Computed values

P-type carriers in h-GaTe was studied in HSE06 + spin-orbit coupling, where its thermopower at 300 K for a doping level of 1e+18 cm⁻³ equals 350 μV K⁻¹, its thermopower at 300 K for a doping level of 1e+19 cm⁻³ equals 170 μV K⁻¹ and its thermopower at 300 K for a doping level of 1e+20 cm⁻³ equals 54 μV K⁻¹.
Electron carriers in monoclinic Cu1 In1 S3 Sr1 (P2_1/m, No. 11) was studied in HSE06 + spin-orbit coupling, where its thermopower at 300 K for a doping level of 1e+18 cm⁻³ equals -320 μV K⁻¹, its thermopower at 300 K for a doping level of 1e+19 cm⁻³ equals -144 μV K⁻¹, its thermopower at 300 K for a doping level of 1e+20 cm⁻³ equals -55 μV K⁻¹ and its thermopower at 300 K for a doping level of 1e+21 cm⁻³ equals -46 μV K⁻¹.
Within HSE06 + spin-orbit coupling, electron carriers in monoclinic Ba2 O8 Si3 (P2_1, No. 4) is found to have a thermopower at 300 K for a doping level of 1e+18 cm⁻³ of -394 μV K⁻¹, a thermopower at 300 K for a doping level of 1e+19 cm⁻³ of -204 μV K⁻¹ and a thermopower at 300 K for a doping level of 1e+20 cm⁻³ of -68 μV K⁻¹.
Electron carriers in rhombohedral Ca2 O16 Ti7 (R-3, No. 148) was studied in HSE06 + spin-orbit coupling (remark: The electrons are so heavy that they may hop rather than move in bands, which the calculation assumes), where its thermopower at 300 K for a doping level of 1e+18 cm⁻³ equals -804 μV K⁻¹, its thermopower at 300 K for a doping level of 1e+19 cm⁻³ equals -606 μV K⁻¹, its thermopower at 300 K for a doping level of 1e+20 cm⁻³ equals -407 μV K⁻¹ and its thermopower at 300 K for a doping level of 1e+21 cm⁻³ equals -212 μV K⁻¹.
Within r2SCAN + spin-orbit coupling, p-type carriers in hexagonal S1 Se3 W2 (P-6m2, No. 187) (remark: The undoped crystal's own electrons and holes change the coefficient by 10 μV/K or more up to 10¹⁸ per cm³ at 600 K and up to 10¹⁹ at 900 K, and the second set's often at heavier doping and lower temperature too. Those values, of which some even have their sign reversed, hang on the gap, and on giving electrons and holes the same relaxation time. r2SCAN usually makes a gap too narrow. HSE06 gives these bands a gap of 0.77 eV) is found to have a thermopower at 300 K for a doping level of 1e+18 cm⁻³ of 538 μV K⁻¹, a thermopower at 300 K for a doping level of 1e+19 cm⁻³ of 341 μV K⁻¹, a thermopower at 300 K for a doping level of 1e+20 cm⁻³ of 156 μV K⁻¹ and a thermopower at 300 K for a doping level of 1e+21 cm⁻³ of 30 μV K⁻¹.
Within r2SCAN + spin-orbit coupling, p-type carriers in monoclinic Te3 Th1 (P2_1/m, No. 11) (remark: The undoped crystal's own electrons and holes change the coefficient by 10 μV/K or more up to 10¹⁹ per cm³ at 600 K and up to 10²⁰ at 900 K, and the second set's often at heavier doping and lower temperature too. Those values, of which some even have their sign reversed, hang on the gap, and on giving electrons and holes the same relaxation time. r2SCAN usually makes a gap too narrow. HSE06 gives these bands a gap of 0.76 eV) is found to have a thermopower at 300 K for a doping level of 1e+18 cm⁻³ of 517 μV K⁻¹, a thermopower at 300 K for a doping level of 1e+19 cm⁻³ of 322 μV K⁻¹, a thermopower at 300 K for a doping level of 1e+20 cm⁻³ of 148 μV K⁻¹ and a thermopower at 300 K for a doping level of 1e+21 cm⁻³ of 59 μV K⁻¹.
Within r2SCAN + spin-orbit coupling, electrons in CaBi6V4O20 (P-1) (remark: The electrons are so heavy that they may hop rather than move in bands, which the calculation assumes) is found to have a thermopower at 300 K for a doping level of 1e+18 cm⁻³ of -684 μV K⁻¹, a thermopower at 300 K for a doping level of 1e+19 cm⁻³ of -486 μV K⁻¹, a thermopower at 300 K for a doping level of 1e+20 cm⁻³ of -288 μV K⁻¹ and a thermopower at 300 K for a doping level of 1e+21 cm⁻³ of -85 μV K⁻¹.
Within r2SCAN + spin-orbit coupling, electron carriers in Rh2O3(II)-type Al2O3 is found to have a thermopower at 300 K for a doping level of 1e+18 cm⁻³ of -370 μV K⁻¹, a thermopower at 300 K for a doping level of 1e+19 cm⁻³ of -182 μV K⁻¹ and a thermopower at 300 K for a doping level of 1e+20 cm⁻³ of -53 μV K⁻¹.